compound  system  functional  remark  result
AlP (F-43m) with Sn on 6.25% of the Al sites (1.5×10²¹ cm⁻³)  periodic array of neutral dopants, at the undoped r2SCAN lattice, no spin-orbit coupling  LAK on r2SCAN geometries  not checked against measurements  zone-folding-corrected Fermi velocity ratio v_F(doped)/v_F(undoped band) 0.90; Bloch spectral weight of the unfolded band at the Fermi level E_F 82 %; Sn contribution to the band at the Fermi level 17 %; projected weight of the undoped band on the atom to be replaced, at the Fermi surface 3.6 %
S_N-doped cubic BN (F-43m) at 6.25% N-site occupancy (5.3×10^21 cm^-3)  neutral dopants arranged periodically, fixed undoped r2SCAN cell, without spin-orbit interaction  HSE06 on r2SCAN geometries  not checked against measurements  zone-folding-corrected Fermi velocity ratio v_F(doped)/v_F(undoped band) 0.98; Bloch spectral weight of the unfolded band at the Fermi level E_F 92 %; S contribution to the band at the Fermi level 13 %; projected weight of the undoped band on the atom to be replaced, at the Fermi surface 2.2 %
2H-MoTe2 (P63/mmc) with Sb on 2.08% of the Te sites (5.4×10²⁰ cm⁻³)  bulk layered crystal, periodic array of neutral dopants, at the undoped r2SCAN+rVV10 lattice, no spin-orbit coupling  r2SCAN on r2SCAN+rVV10 geometries  not checked against measurements; the mass is rough, as the band is strongly mixed  zone-folding-corrected Fermi velocity ratio v_F(doped)/v_F(undoped band) 1.06
InAlP2:Te (space group P-4m2) with Te substituting 1.56% of P, [Te_P] = 3.4×10²⁰ cm⁻³  atomically ordered alloy, neutral dopants on a regular lattice, r2SCAN cell of the dopant-free crystal, SOC off  LAK on r2SCAN geometries  not checked against measurements  zone-folding-corrected Fermi velocity ratio v_F(doped)/v_F(undoped band) 0.99; Bloch spectral weight of the unfolded band at the Fermi level E_F 94 %; Te contribution to the band at the Fermi level 1.6 %; projected weight of the undoped band on the atom to be replaced, at the Fermi surface 0.6 %
Al-doped GaSb (F-43m, 5.5×10²⁰ cm⁻³, 3.12% of Ga sites substituted)  periodic impurity array (q = 0), undoped r2SCAN+rVV10 latt. params., w/o SOC  TASK on r2SCAN geometries  not checked against measurements  folding-corrected conduction band slope dE/dk relative to the undoped band's, at the energy one electron per dopant would fill up to 0.99; retained spectral weight (unfolded conduction band, at the level for 1 electron/dopant) 99 %; fraction of conduction-band weight on aluminum at the level one electron per dopant would fill to 0.5 %; host CB weight on the substitution site before doping (at E_F for one electron per dopant) 1.5 %
GaP (F-43m) with Se on 6.25% of the P sites (1.5×10²¹ cm⁻³)  periodic array of neutral dopants, at the undoped r2SCAN lattice, no spin-orbit coupling  HSE06 on r2SCAN geometries  not checked against measurements  zone-folding-corrected Fermi velocity ratio v_F(doped)/v_F(undoped band) 1.01; Bloch spectral weight of the unfolded band at the Fermi level E_F 90 %; Se contribution to the band at the Fermi level 4.5 %; projected weight of the undoped band on the atom to be replaced, at the Fermi surface 2.4 %
P-doped ZnSe (F-43m, 6.9×10²⁰ cm⁻³, 3.12% of Se sites substituted)  neutral dopants arranged periodically, fixed undoped r2SCAN cell, without spin-orbit interaction  TASK on r2SCAN geometries  not checked against measurements  zone-folding-corrected Fermi velocity ratio v_F(doped)/v_F(undoped band) 0.97; Bloch spectral weight of the unfolded band at the Fermi level E_F 76 %; P contribution to the band at the Fermi level 12 %; projected weight of the undoped band on the atom to be replaced, at the Fermi surface 2.4 %
Si_B-doped cubic BN (F-43m) at 3.12% B-site occupancy (2.7×10^21 cm^-3)  neutral dopants arranged periodically, fixed undoped r2SCAN cell, without spin-orbit interaction  HSE06 on r2SCAN geometries  not checked against measurements  zone-folding-corrected Fermi velocity ratio v_F(doped)/v_F(undoped band) 1.01; Bloch spectral weight of the unfolded band at the Fermi level E_F 93 %; Si contribution to the band at the Fermi level 11 %; projected weight of the undoped band on the atom to be replaced, at the Fermi surface 1.9 %
Pmc2₁ MgZnO2 with an Ga-for-Mg substitution level of 3.12% (6.6×10²⁰ cm⁻³)  atomically ordered alloy, neutral dopants on a regular lattice, r2SCAN cell of the dopant-free crystal, SOC off  LAK on r2SCAN geometries  not checked against measurements  zone-folding-corrected Fermi velocity ratio v_F(doped)/v_F(undoped band) 0.99; Bloch spectral weight of the unfolded band at the Fermi level E_F 95 %; Ga contribution to the band at the Fermi level 3.0 %; projected weight of the undoped band on the atom to be replaced, at the Fermi surface 0.3 %
Se-substituted AlP (F-43m, P-site dopant fraction 6.25%, dopant concentration 1.5×10²¹ cm⁻³)  neutral dopants arranged periodically, fixed undoped r2SCAN cell, without spin-orbit interaction  LAK on r2SCAN geometries  not checked against measurements  zone-folding-corrected Fermi velocity ratio v_F(doped)/v_F(undoped band) 1.03; Bloch spectral weight of the unfolded band at the Fermi level E_F 93 %; Se contribution to the band at the Fermi level 3.9 %; projected weight of the undoped band on the atom to be replaced, at the Fermi surface 2.6 %
Zn-doped InSb (F-43m, 9.0×10²⁰ cm⁻³, 6.25% of In sites substituted)  periodic impurity array (q = 0), undoped r2SCAN+rVV10 latt. params., w/o SOC  LAK on r2SCAN geometries  not checked against measurements  zone-folding-corrected Fermi velocity ratio v_F(doped)/v_F(undoped band) 1; Bloch spectral weight of the unfolded band at the Fermi level E_F 96 %; Zn contribution to the band at the Fermi level 2.1 %; projected weight of the undoped band on the atom to be replaced, at the Fermi surface 1.4 %
Se-doped InSb (F-43m, 2.3×10²⁰ cm⁻³, 1.56% of Sb sites substituted)  periodic impurity array (q = 0), undoped r2SCAN+rVV10 latt. params., w/o SOC  TASK on r2SCAN geometries  not checked against measurements  zone-folding-corrected Fermi velocity ratio v_F(doped)/v_F(undoped band) 0.98; Bloch spectral weight of the unfolded band at the Fermi level E_F 96 %; Se contribution to the band at the Fermi level 1.6 %; projected weight of the undoped band on the atom to be replaced, at the Fermi surface 0.8 %